First-principles data

r²SCAN gives Ta5Co4P4 (No. 87) a DOS(E_F) of 0.53 per eV per atom.

r²SCAN gives Ti3GaC (No. 63) an imaginary part of the interband dielectric function at 3 eV of 14 and an imaginary part of the interband dielectric function at 5 eV of 11.